harmonic transition-state theory on r2SCAN+rVV10//rev-vdW-DF2 run on the reaction Ru(MeCp)2* → Ru(cyclo[C(CH2)CHCHCHCH])(MeCp)* + H* on Ru(0001) precovered with 7.5 O per nm², 1.59 nm² cell (remark: the same calculation in rev-vdW-DF2 missed its lab check on clean surfaces' barriers; the barrier may be too high, as the path starts above the reactants' lowest state; may be too fast, as any rise to the separated fragments isn't counted) finished: log10 of the forward rate constant in s⁻¹ (200 °C) = 5.0, log10 of the forward rate constant in s⁻¹ (300 °C) = 6.3, log10 of the forward rate constant in s⁻¹ (400 °C) = 7.3
harmonic transition-state theory on rev-vdW-DF2 run on the reaction NH3* → NH2* + H* on Ir(111) precovered with 1.9 CH2CHCH2 per nm², 1.03 nm² cell (remark: this method missed its lab check on clean surfaces' barriers) finished: log10 of the forward rate constant in s⁻¹ (200 °C) = 2.0, log10 of the forward rate constant in s⁻¹ (300 °C) = 3.9, log10 of the forward rate constant in s⁻¹ (400 °C) = 5.2, log10 of the backward rate constant in s⁻¹ (300 °C, per site at unit coverages) = 5.8
harmonic transition-state theory on r2SCAN+rVV10//rev-vdW-DF2 run on loss of one H atom from adsorbed CH₃OH to the Mo(321) surface, leaving CH₂OH* and H*, at a CH₂CHCH₂ precoverage of 2.7 per nm², lateral cell area: 1.11 nm² (remark: the same calculation in rev-vdW-DF2 missed its lab check on clean surfaces' barriers; the layer rearranges into a higher form than its reference, and a lower one may exist) finished: log10 of the forward rate constant in s⁻¹ (200 °C) = 6.0, log10 of the forward rate constant in s⁻¹ (300 °C) = 7.2, log10 of the forward rate constant in s⁻¹ (400 °C) = 8.0, log10 of the backward rate constant in s⁻¹ (300 °C, per site at unit coverages) = 0.6
harmonic transition-state theory on optB88-vdW//rev-vdW-DF2 run on reaction RhCp(CO)2* + O* → Rh(CO)2* + cyclo[CH(O)CHCHCHCH]* on Rh(211) (remark: the same calculation in rev-vdW-DF2 missed its lab check on barriers; a bond is so stretched that an adsorbate may be little more than its pieces; the barrier may be far too high, as the path may not begin at the reactant's lowest pose) finished: log10 of the forward rate constant in s⁻¹ (200 °C, per site at unit coverages) = -6.0, log10 of the forward rate constant in s⁻¹ (300 °C, per site at unit coverages) = -2.7, log10 of the forward rate constant in s⁻¹ (400 °C, per site at unit coverages) = -0.4
harmonic transition-state theory on optB88-vdW//rev-vdW-DF2 run on the reaction CH3C(N)NC* → CH2C(N)NC* + H* on Al/Ru-terminated RuAl(110) (remark: the same calculation in rev-vdW-DF2 missed its lab check on barriers) finished: log10 of the forward rate constant in s⁻¹ (200 °C) = 2.0, log10 of the forward rate constant in s⁻¹ (300 °C) = 3.8, log10 of the forward rate constant in s⁻¹ (400 °C) = 5.0, log10 of the backward rate constant in s⁻¹ (300 °C, per site at unit coverages) = 5.7
harmonic transition-state theory on optB88-vdW//rev-vdW-DF2 run on reaction Ni(CH2CHCH2)(Cp)* → Ni(Cp)* + CH2CHCH2* on Al/Ni-terminated NiAl(110) precovered with 10.7 H per nm², lateral cell area: 0.94 nm² (remark: the same calculation in rev-vdW-DF2 missed its lab check on clean surfaces' barriers; DFT didn't follow the whole path; may be too fast, as any rise to the separated fragments isn't counted) finished: log10 of the forward rate constant in s⁻¹ (200 °C) = 4.0, log10 of the forward rate constant in s⁻¹ (300 °C) = 5.4, log10 of the forward rate constant in s⁻¹ (400 °C) = 6.5, log10 of the reaction probability per collision from the gas (300 °C, if the layer doesn't block it) = -5.9
harmonic transition-state theory on optB88-vdW//rev-vdW-DF2 run on H loss from SiHCl₃* to give SiCl₃* and H* on the Si-terminated (112) facet of tetragonal-phase MoSi₂ already carrying 14.5 F adatoms per nm², lateral cell area: 1.24 nm² (remark: the same calculation in rev-vdW-DF2 missed its lab check on clean surfaces' barriers; the surface itself rearranges; the layer has a lower arrangement that the search missed; the layer rearranges into a higher form than its reference, and a lower one may exist; may include a further rebuilding of the surface; may be too fast, as any rise to the separated fragments isn't counted) finished: log10 of the forward rate constant in s⁻¹ (200 °C) = -4.9, log10 of the forward rate constant in s⁻¹ (300 °C) = -1.9, log10 of the forward rate constant in s⁻¹ (400 °C) = 0.2
harmonic transition-state theory on r2SCAN+rVV10//rev-vdW-DF2 run on the reaction Ni(tmeda)Cl2* → Ni(CH3N(CH2)CH2CH2N(CH3)CH3)Cl2* + H* on Al-terminated Ni2Al3(10-11), tmeda: tetramethylethylenediamine (remark: the same calculation in rev-vdW-DF2 missed its lab check on barriers; may be bound too weakly, as this method favours another spin; it probably has a faster way to split) finished: log10 of the forward rate constant in s⁻¹ (200 °C) = -0.4, log10 of the forward rate constant in s⁻¹ (300 °C) = 1.9, log10 of the forward rate constant in s⁻¹ (400 °C) = 3.5, log10 of the backward rate constant in s⁻¹ (300 °C, per site at unit coverages) = -1.7, log10 of the reaction probability per collision from the gas (300 °C) = 0.0
harmonic transition-state theory on rev-vdW-DF2 run on reaction Co(Me-amd)2* → Co(Me-amd)* + Me-amd* on Si-terminated CoSi2(111) precovered with 5.4 CH3 per nm², 1.49 nm² cell, Me-amd: N,N'-dimethylacetamidinate (remark: this method missed its lab check on clean surfaces' barriers; the surface itself rearranges; an adsorbed state may be short-lived; the barrier may be far too high, as the path may not begin at the reactant's lowest pose; the barrier may be far too high, as the top wasn't joined to the reactant; no saddle, as the path falls straight to the products; may be too fast, as any rise to the separated fragments isn't counted) finished: log10 of the forward rate constant in s⁻¹ (200 °C) = 9.5, log10 of the forward rate constant in s⁻¹ (300 °C) = 10.1, log10 of the forward rate constant in s⁻¹ (400 °C) = 10.6